Ga2LiAs2 (Cmmm, No. 65) by PET-OMAD-S (machine-learned potential) → lowest Γ-point phonon frequency excluding acoustic modes (imaginary reported as negative) -196.9 cm^-1
SnGe (P63mc, No. 186), -1.2% biaxial strain parallel to (11-20) by LDA → lowest Γ-point phonon frequency excluding acoustic modes (imaginary reported as negative) 31.11 cm^-1
WSSe (P-6m2, No. 187), -3% biaxial strain parallel to (0001) by PBE+D3(BJ) → lowest Γ-point phonon frequency excluding acoustic modes (imaginary reported as negative) 30.00 cm^-1, relative permittivity εr (electronic contribution, averaged over directions) 12.70, static refractive index n(0) averaged over directions 3.563
TiCoCu (Imma) by PET-OMat-S (machine-learned potential) → lowest Γ-point phonon frequency excluding acoustic modes (imaginary reported as negative) -77.76 cm^-1